* a shorted capacitor of polar (Pca21) Hf0.5Zr0.5O2 (001) between Ti-ended TiN(111) electrodes, 8 cation planes thick, ordered alloy, rock-salt TiN strained to fit the film, abrupt single-domain model, polarization counted from cubic fluorite, with 1/6 O removed for each outermost cation at its top interface, polarized toward the top interface: PBEsol with a finer k-mesh on r2SCAN+rVV10 geometries (remark: not checked against measurements; the reference film became distorted at an interface; includes any change in the interface's reconstruction) energy change from the stoichiometric interface (relative to O2 at 0 K, uncorrected) 6.18 eV per O removed